Formula, Symmetry, Functional, Computed largest energy gap near the Fermi level [eV], Computed energy gap between occupied and unoccupied states [eV]
Li₅NBr₂, Immm, DSH, 4.656, 4.656